Calculated properties

| Compound | Symmetry | Case | Theory | Remark | Result |
|---|---|---|---|---|---|
| amorphous GeSe2 | - | reaction Ge-Se + H2S → Ge-SH + H-Se of one molecule with one Ge-Se bond, at one 2.38 Å bond picked for a low product, with the attacked Ge bonded to 4 Se, and the leaving Se to 2 Ge at an angle of 81° to the bond | r2SCAN+rVV10 | barely checked against measurements; a learned potential made the glass; probably about 0.2 eV too low, to judge by coupled cluster on molecules | E(TS) − E(free molecule) − E(empty glass) 0.84 eV; activation energy E_a from the lowest-energy pre-reaction state at the bond 1.26 eV |
| Si0.5Ge0.5(100)-(2×1), with one Cl on each dimer atom | - | Ga atom (in C2H6Ga; bonded to 2 C, and to 2 Cl of the surface) of reacted GaMe3 (split into C2H6ClGa (with Cl from the slab, on Cl) and CH3 (on Ge)), coverage 0.82 per nm² | PBEsol ΔSCF on r2SCAN+rVV10 geometries | its lab check passed, but had no case like this; one random arrangement of the alloy; its calibration, in a metal, may not carry over; other products may be lower | Ga 2p3/2 binding energy (referenced to the vacuum level of the adsorbate-free surface, calibrated to one measured line) 1122.79 eV |
| cubic yttrium oxide | - | iron substituting for yttrium (Fe(Y)), lowest-energy configuration for each charge state | HSE06 | the supercell may bias an open shell's anisotropy; not checked against measurements | lowest principal value of the elastic dipole tensor for q = +1, E_F = E_VBM (positive = expansive) -18.5 eV; intermediate principal double-force moment of the defect (elastic dipole, positive = expansive), charge +1, Fermi level at the top of the valence band -11.9 eV; highest principal component of the elastic dipole tensor, P_max (charge state +1, Fermi level at the valence band maximum, positive for expansion of the host) -9.7 eV |
| amorphous SiO2 with 2.1 OSiMe3 and 2.1 OH per nm² | - | C atom (in C3H6O; bonded to 3 H and C; one of 2 alike) of reacted acetone (turned into C4H9O (with CH3 from the slab, on Si)), coverage 0.69 per nm² | HSE06 ΔSCF on r2SCAN+rVV10 geometries | its lab check passed, but had no case like this; one small patch, and a learned potential made the glass; the surface is metastable, as it has a lower form; other products may be lower | C 1s binding energy (referenced to the vacuum level of the adsorbate-free surface, calibrated to one measured line) 289.43 eV |
| SiH2Cl2 on clean diamond(100) with an (2×1) reconstruction of unbuckled dimers | - | undissociated, 0.99 molecules/nm² | ωB97M-V//r2SCAN+rVV10 | the same calculation in r2SCAN+rVV10 missed its lab check; at best metastable, as a reacted form is lower in r2SCAN+rVV10 | adsorption energy E_ads (negative = exothermic) -0.51 eV |
| first transition state in the aqueous cleavage of the Si-O bond of Si(C6H5)(OH)2-OSiH3 (a cluster model of a low-k film or a silane's monolayer) by OH⁻ | - | 3 further explicit waters, etchant at 1 mol/L, associative path; at this point: Si-O forms | B3LYP-D4/C-PCM | - | interatomic distance r(Si-O) for the bond to the departing group 1.681 Å; unsigned wavenumber of the imaginary mode 171 cm-1; Si-O distance (forming bond) 2.404 Å; bond angle between the attacking and departing groups 175 degrees |
| Rh(100) with an adlayer of B atoms | - | slab area 1.16 × 10⁻¹⁴ cm² per cell | optB88-vdW//rev-vdW-DF2 | - | ΔE_f per adsorbate at 0.9 nm^-2 vs. BH3(g) and H2(g), mean -2.10 eV; ΔE_f per adsorbate at 2.6 nm^-2 vs. BH3(g) and H2(g), mean -2.09 eV; ΔE_f per adsorbate at 5.2 nm^-2 vs. BH3(g) and H2(g), mean -1.98 eV; ΔE_f per adsorbate at 7.7 nm^-2 vs. BH3(g) and H2(g), mean -1.87 eV |
| amorphous indium-gallium oxide (2:1 In:Ga) | - | O atom (bonded to 1 In and 2 Ga; 2.72 Å from the defect) at interstitial H (charge -1; as H on metal; nearest metals Ga at 1.5 Å, In at 2.5 Å, Ga at 2.6 Å, Ga at 3.1 Å and In at 3.4 Å) | r2SCAN | not checked against measurements; a learned potential made the glass; usually not the lowest form at this charge; includes a lasting rearrangement of the glass; without the cell's charged background, about 0.2 eV higher per unit of positive charge; with the core hole its sign may differ | initial-state O 1s binding energy relative to the average for oxygen in the defect-free film -0.26 eV; change in the atom's initial-state O 1s binding energy on introducing the defect -0.02 eV |
| bare anatase TiO2(101) | - | one impact of a neutral 25 eV Ar atom, incident along the normal, aimed at a point 0.1 Å from the highest Ti atom, on a line that passes 1.58 Å from O at the top and 0.10 Å from Ti 0.9 Å below the top, slab at 0 K | RPBE on r2SCAN geometries | not checked against measurements; one trajectory, not a mean | total-energy difference, final state (relaxed slab, departed species at rest) minus initial state (undisturbed slab, free projectile) 2.10 eV |
| H loss from adsorbed H2O2 to give OOH* and H* on Ir(111) after preadsorption of 1.9 C5H5 per nm² | - | slab area 1.61 × 10⁻¹⁴ cm² per cell | harmonic transition-state theory on RPBE//rev-vdW-DF2 | the layer has a lower arrangement that the search missed; any barrier to entering the layer is left out | log10 of the probability of reaction per impinging gas molecule at 300 °C, provided the layer does not block it -6.4 |
| clean (-111) face of HfO2 in the monoclinic phase | - | surface Hf atom (bonded to 6 O and H, and to C of the adsorbate; 1.5 Å below the adsorbate-free surface's top heavy atom) beside intact adsorbed ZrCp(NMe2)3, surface coverage 0.76 nm⁻² | r2SCAN ΔSCF on r2SCAN+rVV10 geometries | its lab check passed, but had no case like this; its calibration, in a metal, may not carry over; less sure for a transition metal in a compound | Hf 4f7/2 binding energy (referenced to the vacuum level of the adsorbate-free surface, calibrated to one measured line) 21.59 eV |
| loss of one Br atom from adsorbed MoO2Br2 to the Mo(110) surface, leaving MoO2Br* and Br*, at a boron precoverage of 23.2 atoms per nm² | - | slab area 1.12 × 10⁻¹⁴ cm² per cell | optB88-vdW//rev-vdW-DF2 | the same calculation in rev-vdW-DF2 missed its lab check on clean surfaces' barriers; a ligand has nearly left the adsorbed molecule; the saddle has no imaginary mode on a rigid slab | reaction barrier measured from the adsorbed reactant 0.07 eV |
| pyridine adsorbate on pristine TiC(100) | - | undissociated, 0.82 molecules/nm² | vdW-DF2 | the same calculation in r2SCAN+rVV10 missed its lab check | adsorption energy E_ads (negative = exothermic) -0.85 eV |
| As_2O≡Ga• centre near the interface of Al2O3 on cation-terminated In0.5Ga0.5As(001) | - | 0.5 Å into the In0.5Ga0.5As from interface 2, the lower cation-terminated (001) face of In0.5Ga0.5As against Al2O3, total charge 0, reaction: Ga• + HCl → Ga-Cl + H | RPBE | one path at one site in one model; the dangling bond's spin starts on another atom; not checked against measurements | reaction energy at infinite separation of reactants and products 1.32 eV |
| hydroxylated rutile SnO2(110) slab, 4.7 terminal OH and 4.7 μ-OH per nm² | - | O atom (in C2H6GaO; bonded to H and Ga; accepting an H bond from O, donating an H bond to O) of the adsorbed product of the step O-GaEt2* + H2O → O-GaEt(OH)* + C2H6 (earlier: GaEt3 binds at O-H and loses Et as C2H6), surface coverage 0.78 nm⁻² | HSE06 ΔSCF on r2SCAN+rVV10 geometries | not checked against measurements; the product may have lower forms | ΔE_B(O 1s) relative to O bound to 2 H in H2O(g) -3.41 eV |
| β-Si3N4(10-10) with 4.5 NH2/nm² and 4.5 NH/nm² | - | band of the antisymmetric N-H stretch of NH2 bonded to Si (one mode per cell) at the reacting site after the step N-H* + Hf(NMe2)4 → N-Hf(NMe2)3* + HNMe2, computational cell 1.3 nm² in area | PBEsol | not checked against measurements; the product may have lower forms | IR intensity per cell with the field normal to the surface 0.5 km/mol |
| GaN(0001) surface with Cl at three-quarter coverage with respect to the top Ga layer | - | recoil ejection of Cl from the surface, Cl knocked outward at 0° to the surface normal, no atom higher, 1 Cl-Ga bond to the substrate, 1.05 nm² supercell at 0 K | PBEsol on r2SCAN geometries | not checked against measurements | vertical dissociation energy for removing a neutral chlorine atom at fixed geometry 4.36 eV |
| Se vacancy decorated with Cl near the amorphous HfO2/monolayer WSe2 interface | - | at a depth of 1.6 Å in single-layer WSe2 from interface 1 | TASK | one site in one model; shallow levels aren't counted; its depth differs with its charge | most stable charge state for E_F at the valence band maximum of monolayer WSe2 1 e; equilibrium charge state (E_F at the 1L-WSe2 CBM) -2 e |
| gaseous Ag2(C10H19N2)2 in the saturated vapor over solid Ag2(C10H19N2)2 (C10H19N2 has SMILES CC(C)(C)N=C1CCC(C)(C)[N-]1) | - | molecular crystal, space group P21/c, 2 formula units per primitive cell | PBE0-D4//rev-vdW-DF2 | the same calculation in rev-vdW-DF2 missed its lab check on differences between like compounds; melting and decomposition are ignored; this method overstates metal-organics' vapor pressures, on average over tenfold; a very soft mode may overstate the entropy and pressure | mole fraction at T(P_vap = 1 Torr) 1 |
| rutile GeO2 | P42/mnm | Al on Ge's site next to Al on Ge's site, in its lowest form at each charge | DD-r2SCAN | the supercell may bias an open shell's anisotropy; not checked against measurements | dE_f/dε for biaxial strain in the (001) plane, tension positive, q = 0 -36 meV/%; dE_f/dε (uniaxial stress ∥ [100], tensile ε > 0, q = 0) -9 meV/% |
| amorphous Ga-Zn oxide (Ga:Zn = 1:2) | - | 24 Ga atoms, defect-free, quenched sample 7 | r2SCAN with semicore states | such values missed their lab check; a learned potential made the glass | mean abs(C_Q) of Ga-71 over all sites 15.8 MHz; mean absolute value of C_Q (eQV_zz/h) for ⁷¹Ga in the 23 GaO4 units 15.4 MHz |
| reaction Ti(CH3)Cl3* → TiCl3* + CH3* on Si-terminated C54-TiSi2(111) precovered with 8.8 CH3 per nm² | - | slab area 1.36 × 10⁻¹⁴ cm² per cell | r2SCAN+rVV10//rev-vdW-DF2 | the same calculation in rev-vdW-DF2 missed its lab check on clean surfaces' barriers; the surface itself rearranges; the layer rearranges into a higher form than its reference, and a lower one may exist; may include a further rebuilding of the surface; only an estimate, as no saddle converged | transition-state energy referenced to the vapour-phase reactant 1.69 eV |
| a-ZrF4 | - | reaction Zr* + 4 F* + 4 SiH4(g) → Zr vacancy + ZrH4(g) + 4 SiH3F(g) at a top Zr atom (originally bonded to 6 F), periodic surface cell, 1.39 nm² in area | rev-vdW-DF2//r2SCAN+rVV10 | r2SCAN+rVV10 missed its lab check on which materials etch; one site of one small amorphous model | overall energy of reaction per atom etched 7.55 eV |
| Ti2AlN | P63/mmc | Bi on Al's site | PBEsol on r2SCAN geometries | not checked against measurements | solution energy of Bi relative to bulk Bi and bulk Al 0.75 eV |